{"compound": "C4H14Br4N2Pb", "space_group": "P-1", "method": "r2SCAN+rVV10", "elastic constant (C24) [GPa]": -0.5, "elastic constant (C25) [GPa]": -0.1, "elastic constant (C26) [GPa]": -0.5, "elastic constant (C34) [GPa]": -2.9, "elastic constant (C35) [GPa]": 0.0, "elastic constant (C36) [GPa]": 1.3}
{"compound": "potassium manganese hafnium sulfide KMnHfS₃", "space_group": "Cmcm", "method": "r2SCAN", "quadrupole coupling size (Mn) [MHz]": 34.4, "highest NQR line (Mn) [MHz]": 10.3, "field gradient Vzz (Hf) [×10²¹ V/m²]": -4.44, "field gradient's asymmetry (Hf)": 0.67, "quadrupole coupling size (Hf) [MHz]": 362, "highest NQR line (Hf) [MHz]": 73.8}
{"compound": "monoclinic Rb₂KScF₆", "method": "r2SCAN", "nearest neighbours (Sc–F) [Å]": 2.02, "nearest neighbours (K–F) [Å]": 2.56, "nearest neighbours (Rb–F) [Å]": 2.83}
{"compound": "thallium protactinium uranium sulfide Tl₄PaU₃S₁₂", "space_group": "Im3̄m", "method": "r2SCAN+rVV10", "electrons per atom (filled shells, Tl 6s)": 2.0, "band centre from the valence band top (filled shells, Tl 6s) [eV]": -4.15, "electrons per atom (filled shells, Tl 6p)": 0.6, "electrons per atom (filled shells, Pa 6d)": 2.8, "electrons per atom (filled shells, Pa 5f)": 1.7, "band centre from the valence band top (filled shells, Pa 5f) [eV]": -1.65}
{"compound": "Pt-Cu-Zn compound Pt₂CuZn", "space_group": "Cmmm", "method": "r2SCAN", "bulk modulus [GPa]": 207}
{"compound": "K5AgBi2", "space_group": "R-3m", "method": "r2SCAN+rVV10", "energy above hull [meV/atom]": 1, "cohesive energy [eV/atom]": 2.06, "density [g/cm³]": 3.93, "formation energy with spin-orbit coupling [eV/atom]": -0.440}
{"compound": "CsCe2CuTe4", "space_group": "Cmcm", "method": "r2SCAN+rVV10", "field gradient Vzz (Cs) [×10²¹ V/m²]": -2.58, "field gradient's asymmetry (Cs)": 0.14, "quadrupole coupling size (Cs) [MHz]": 0.214, "highest NQR line (Cs) [MHz]": 0.046, "field gradient Vzz (Cu) [×10²¹ V/m²]": -1.99, "field gradient's asymmetry (Cu)": 0.74}
{"compound": "PtIn₆Ge₂O₉", "space_group": "Fm3̄m", "method": "r2SCAN", "calculated least direct gap [eV]": 2.15, "calculated band gap with spin-orbit coupling [eV]": 1.93}
{"compound": "cesium barium cadmium bromide Cs₂BaCdBr₆", "space_group": "P2₁/c", "method": "r2SCAN+rVV10", "mean Bader charge (Cs) [e]": 0.86, "mean Bader charge (Ba) [e]": 1.54, "mean Bader charge (Cd) [e]": 1.12, "mean Bader charge (Br) [e]": -0.73}
{"compound": "YBi2WO8", "space_group": "Cmmm", "method": "r2SCAN", "interband ε2 (3 eV)": 2.6, "interband ε2 (5 eV)": 9.2}
{"compound": "Ba-Cu compound BaCu₂", "space_group": "I4₁/amd", "method": "r2SCAN", "quadrupole coupling size (Cu) [MHz]": 28.1, "highest NQR line (Cu) [MHz]": 14.0}
{"compound": "LiAlSeS", "space_group": "Cc", "method": "r2SCAN", "hole mass (at 3° from c) [m_e]": 0.94, "hole mass (along b) [m_e]": 2.5, "hole mass (at 3° from the normal to the bc plane) [m_e]": 8.2}
{"compound": "Rb2OsBrCl6", "space_group": "P-1", "method": "r2SCAN+rVV10", "hole mass (along [01−1]) [m_e]": 1.9, "hole mass (at 5° from the normal to the bc plane) [m_e]": 39}
{"compound": "CeHBrCl", "space_group": "P-6m2", "method": "r2SCAN+rVV10", "electron density of states mass [m_e]": 31, "effective density of conduction states at 300 K [per cm³]": 4.2e+21, "distance to the next conduction band of its spin [eV]": 0.00, "hole density of states mass [m_e]": 16, "effective density of valence states at 300 K [per cm³]": 1.7e+21, "distance to the next valence band of its spin [eV]": 0.00}
{"compound": "Zr4SnN3", "space_group": "P63/mmc", "method": "r2SCAN", "mean Bader basin volume (Zr) [Å³]": 13.1, "mean Bader basin volume (Sn) [Å³]": 27.0, "mean Bader basin volume (N) [Å³]": 12.6}
{"compound": "yttrium plutonium telluride YPu₃Te₄", "space_group": "Cmmm", "method": "r2SCAN+rVV10", "calculated band gap [eV]": 0.00}
{"compound": "bismuth molybdenum oxide Bi₂Mo₃O₁₂", "space_group": "C2/c", "method": "r2SCAN", "electrons per atom (filled shells, O 2p)": 4.8, "band centre from the valence band top (filled shells, O 2p) [eV]": -2.71}
{"compound": "nickel titanium oxide NiTiO₃", "space_group": "P1", "method": "r2SCAN+U", "other spins edge below the valence band top [eV]": 0.25, "other spins edge above the conduction band bottom [eV]": 0.06}
{"compound": "Ca₂CdTeO₆", "space_group": "P2₁/c", "method": "r2SCAN", "electron mass (along b) [m_e]": 0.41, "electron mass (at 27° from [101]) [m_e]": 0.45, "electron mass (at 9° from [10−1]) [m_e]": 0.48}
{"compound": "sodium lithium manganese oxide NaLiMnO₃", "space_group": "C2/m", "method": "r2SCAN+U", "electron mass (along b) [m_e]": 1.6, "electron mass (at 10° from the normal to the ab plane) [m_e]": 1.7, "electron mass (at 10° from a) [m_e]": 3.1}
{"compound": "calcium silver scandium fluoride CaAgScF₆", "space_group": "P4₂nm", "method": "r2SCAN+SOC", "valence spin splitting [meV]": 5, "valence spin splitting coefficient α [eV Å]": 0.08, "conduction spin splitting [meV]": 0.00}
{"compound": "cesium potassium zirconium selenide CsKZrSe₃", "space_group": "C2/c", "method": "r2SCAN+rVV10", "mean Bader charge (Cs) [e]": 0.80, "mean Bader charge (K) [e]": 0.80, "mean Bader charge (Zr) [e]": 2.00, "mean Bader charge (Se) [e]": -1.20}
{"compound": "Ni-Pd-Sn compound Ni₂PdSn", "space_group": "Fm3̄m", "method": "r2SCAN", "interband ε2 (0.5 eV)": 18, "interband ε2 (0.75 eV)": 19, "interband ε2 (1 eV)": 18, "interband ε2 (1.25 eV)": 17, "interband ε2 (1.5 eV)": 17, "interband ε2 (2 eV)": 13}
{"compound": "Ni-Au-Bi compound NiAuBi", "space_group": "F4̄3m", "method": "r2SCAN", "electrons per atom (filled shells, Bi 6p)": 3.4, "band centre from the Fermi level (filled shells, Bi 6p) [eV]": -3.71}